First-principles data

When tetragonal CrZrHfN₃ in I4mm, tetragonal (lattice fixed to that of CrTiHfN₃) is calculated with PBEsol, the density of states within about 0.2 eV of the Fermi energy is 0.319 states/eV per atom, the near-E_F spin polarization is -7.04 % and the maximum site-projected spin moment is 2.104 Bohr magnetons.
When cubic perovskite CaMoO3 in Pm-3m (on the lattice of SrMoO3) is calculated with r2SCAN, the density of states within about 0.2 eV of the Fermi energy is 0.366 states/eV per atom.
When orthorhombic VTa₃Si₄ in Pmmm, orthorhombic is calculated with r2SCAN, the density of states within about 0.2 eV of the Fermi energy is 0.394 states/eV per atom.
We ran PBEsol on orthorhombic TaPtAl₂ in Pmc2₁, orthorhombic (+2% [001] uniaxial strain) and found that its density of states within about 0.2 eV of the Fermi energy is 0.499 states/eV per atom, its strain energy per atom is 2.534 meV per atom and its stress along the uniaxial loading direction (positive for tension) is 2.619 GPa.
When W2MoN3 in Amm2 is calculated with PBEsol, the density of states within about 0.2 eV of the Fermi energy is 0.531 states/eV per atom.
When tetragonal copper monoxide (CuO) in P4₂/mmc, tetragonal is calculated with PBEsol, the density of states within about 0.2 eV of the Fermi energy is 0.552 states/eV per atom and the Fermi velocity averaged over the Fermi surface is 3.010 10⁵ m/s.
When NiSc in Pm-3m (-3% biaxial strain in the (001) plane) is calculated with WC (remark: doubtful: the k-mesh, or the interpolation on it, may be too coarse), the density of states within about 0.2 eV of the Fermi energy is 0.656 states/eV per atom.
When monoclinic Nb₂W₂Mo in C2/m, monoclinic ((001) in-plane biaxial strain of -2%) is calculated with PBEsol, the density of states within about 0.2 eV of the Fermi energy is 0.502 states/eV per atom, the strain energy per atom is 13.95 meV per atom and the average in-plane stress (tensile positive) is -7.035 GPa.
When monoclinic NbPtSe₂Te₂ in P2/m, monoclinic is calculated with r2SCAN+rVV10, the density of states within about 0.2 eV of the Fermi energy is 0.665 states/eV per atom.
We ran rVV10 on orthorhombic Fe₂IrPt₃Ni₂ in Pmmm, orthorhombic and found that its density of states within about 0.2 eV of the Fermi energy is 0.953 states/eV per atom, its near-E_F spin polarization is -19.40 % and its maximum site-projected spin moment is 2.965 Bohr magnetons.
We ran LDA on cubic CsRbAgAuCl₆ in F4̄3m, cubic and found that its density of states within about 0.2 eV of the Fermi energy is 0.235 states/eV per atom.
We ran r2SCAN+D4 on Si2C3 in Imma (at 9 GPa) (remark: doubtful: the k-mesh, or the interpolation on it, may be too coarse) and found that its density of states within about 0.2 eV of the Fermi energy is 0.211 states/eV per atom.